CaNi4Sn6 (#121), (100) face, 10.1 Å thick film by HSE06 -> work function φ 4.31 eV
BaMnPtO6 (P312), neutral O interstitial, 27-atom cell by HSE06 -> theoretical widest gap in the density of states around E_F 1.491 eV, theoretical E_LUMO − E_HOMO 0.953 eV, M_tot per cell 5 Bohr magnetons, maximum atom-resolved spin moment 2.851 Bohr magnetons
MgIn3Sn2 (Cmmm), (010) surface, 14.3 Å film by PBEsol (remark: doubtful) -> surface energy 0.44 J/m^2
ZrRhPdAl (I-4m2), (100) surface, 6.2 Å film by SCAN+rVV10 -> work function φ 4.10 eV